DFT results

As measured, CdGa2S4 (defect chalcopyrite, I-4) has a band gap of 3.44 eV (298 K). At the B3LYP level, CdGa₂S₄ (Fd-3m) shows a calculated E_gap of 2.83 eV.

At the PBE+U level, Pb₂HfTiO₆ (Amm2) shows an electron effective mass m* of 0.30 m0.

According to PBE+D3(BJ), RbAgF3 (Pm-3m) (started as I4/mcm) (remark: doubtful: it includes the strain energy of another functional's geometry) has a ΔE (vs. Pm-3m phase) of -0.58 meV per atom.

At the PBE+U level, K₂La₂V₃O₁₀ (I4/mmm) shows a net magnetization of 0.18 μB per atom.

According to DFT-PBE, SnGe₂STe₂ (Cm) (uniaxially strained by +1% along [010]) has a calculated direct band gap of 0.622 eV.

At the DFT-PBEsol level, ZrWTi₂C₄ (R-3m) (-1.5% biaxial strain parallel to (0001)) shows a perpendicular strain ε⊥ along the (0001) normal of 1.011 %.

According to DFT-r2SCAN, HfWO₅ (I4mm) has a formation enthalpy of -2.74 eV/atom.

According to MACE-MPA-0 (machine-learned potential), Ta₂Co₃Ag (R-3m) has a stiffness matrix element C44 of 61.45 GPa, an isotropic Poisson ratio (VRH) of 0.347, a longitudinal wave velocity of the polycrystalline aggregate of 4.837 km/s, a polycrystalline transverse sound velocity of 2.340 km/s and a θD^el of 325.4 K.

According to DFT-PBEsol, AgCuAl (Imm2) has a formation enthalpy of -0.13 eV/atom.

According to WC, Mo₃Al (Immm) has a density of states within about 0.2 eV of the Fermi energy of 0.746 states/eV per atom and an average vF of 3.822 10⁵ m/s.

According to DFT-PBE, cubic ZrN (remark: without LO-TO splitting) has a highest-frequency Γ mode without LO–TO splitting of 477 cm⁻¹.

At the GLLB-SC level, ScGaO₃ (R3c) shows a calculated E_gap of 6.48 eV.